Formula, Method, Interface energy [J/m^2]
AlN(000-1)–CaSi2 interface, r²SCAN, 1.38
InAlAs2(001)–AuCu interface, r²SCAN, 0.56
α-FeSi2 on Ge(111), r²SCAN, 1.75
AlN(0001)–OsB2 interface, r²SCAN, 2.04
CaGe2 on AlGaN2(0001), r²SCAN, 1.05
BP(001)–YPt2 interface, r²SCAN, 0.78
c-BN(001)–MgAg interface, r²SCAN, 3.66
H-terminated diamond(110)–Nb3Ir interface, r²SCAN, 1.83
"Si(110)–NiSi interface, with Au segregation", r²SCAN, 1.21
BP(110)–Zr interface, r²SCAN, -1.54
Pt3Sn on InGaP2(001), r²SCAN, 0.09
6H-SiC(0001)–CuTe interface, r²SCAN, 1.81
"Si(111)–Ru2Si interface, with Ba segregation", r²SCAN, -0.04
InGaP2(001)–α-FeSi2 interface, r²SCAN, 1.68
VNi2 on Si(111), r²SCAN, -0.27
TiPdGe on Ga2AsP(001), r²SCAN, 0.55
GaN(0001)–Ba interface, r²SCAN, 1.23
YSe on α-Ga2O3(0001), r²SCAN, -1.10
Si(111)–LaIr5 interface, r²SCAN, -1.93
"Si(111)–Hf3Si2 interface, with Y segregation", r²SCAN, 0.50
GaN(10-10)–TaC interface, r²SCAN, 1.63
ZnO(0001)–Gd5Si3 interface, r²SCAN, -4.46
α-Ga2O3(0001)–ScAu interface, r²SCAN, -5.50
BP(110)–YSi interface, r²SCAN, 0.53